Simulation summary

Crystal, Theory, Remark, Result
cubic ZnS (110)/β-TeO3 (01-12) interface, r²SCAN+rVV10, -, W_sep 1.18 J/m^2; minimum interfacial distance 1.90 Å; dipole potential step across the interface -2.34 eV
C-type Lu2O3 (100)/tetragonal ZnGa2S4 (100) interface, r²SCAN+rVV10, -, W_sep 1.19 J/m^2; minimum interfacial distance 1.82 Å; dipole potential step across the interface -1.00 eV
"trigonal SrMg2As2 (0001)/cubic Ge (110) interface, coincidence cell 2", r²SCAN+rVV10, -, W_sep 0.896 J/m^2; minimum interfacial distance 2.58 Å; dipole potential step across the interface -1.34 eV
Fdd2 Sr3P4(010) on Pnma GeSe(100), r²SCAN+rVV10, -, W_sep 0.639 J/m^2; minimum interfacial distance 2.49 Å; dipole potential step across the interface -1.29 eV
hexagonal InGaO3 (0001)/hexagonal WSe2 (0001) interface, r²SCAN+rVV10, -, W_sep 0.293 J/m^2; minimum interfacial distance 3.21 Å; dipole potential step across the interface -0.734 eV
cubic V3Si (111)/hexagonal MoS2 (0001) interface, r²SCAN+rVV10, this method failed a lab check: work of separation, W_sep 1.89 J/m^2
"α-Al (111)/pyrochlore-type La2Zr2O7 (110) interface, coincidence cell 2", r²SCAN+rVV10, this method failed a lab check: work of separation, W_sep 0.744 J/m^2
"hexagonal Mg (10-11)/tetragonal ZrH2 (101) interface, coincidence cell 2", r²SCAN+rVV10, -, W_sep 1.64 J/m^2; minimum interfacial distance 2.02 Å; ΔΦ (Mg relative to ZrH2) 0.0831 eV